With r²SCAN, we obtain for a Ga atom (neighbours O at 1.89, 1.89, 1.92 and 2.01 Å; H at 1.75 Å; nearest metal Ga at 2.95 Å; 1.75 Å from the defect) at interstitial H (charge -1; as H on metal; nearest metals Ga at 1.8 Å, In at 2.0 Å, Zn at 2.3 Å, Ga at 2.9 Å and In at 3.2 Å) in amorphous InGaZnO4 (remark: not checked against measurements; a learned potential made the glass; usually not the lowest form at this charge; includes a lasting rearrangement of the glass; without the cell's charged background, about 0.2 eV higher per unit of positive charge; with the core hole its sign may differ) an initial-state Ga 1s core-level binding energy shift relative to the Ga average in the defect-free film of 0.03 eV and a defect-induced initial-state shift in the Ga 1s binding energy of the same atom of -0.05 eV.